- trigonal CsLiZrF₆ (P312): PET-MAD-S 1.6 (machine-learned potential) shear modulus (Hill average) 10.91 GPa, Young's modulus (Hill average) 28.83 GPa, elastic constant C11 45.14 GPa, elastic constant C12 20.99 GPa, elastic constant C13 17.40 GPa, elastic constant C33 41.48 GPa
- rhombohedral SnSi₂C₂ (R3m): TM density of states within about 0.2 eV of the Fermi level 0.126 states/eV per atom